DFT results

CH3O adlayer on the Si-terminated WSi2(112) surface (tetragonal phase) (1.24 nm² cell) was studied in rev-vdW-DF2 (remark: the surface itself rearranges; at best metastable in rev-vdW-DF2; may be far too high, as forms that rebuild the surface were set aside), where its surface work function at 12.9 adsorbates/nm² equals 2.51 eV and its Δq_Bader per adsorbate (mean, negative for electron gain) at 12.9 nm⁻² equals -0.82 e.